Simulation summary

GGA-PBEsol predicts that KRb2AsCl5F (#107) (remark: doubtful: the cell and its end members may not have kept one structure) has an energy of mixing from Rb2KAsF6 and Rb2KAsCl6 in the Fm-3m structure of -5.791 meV/atom.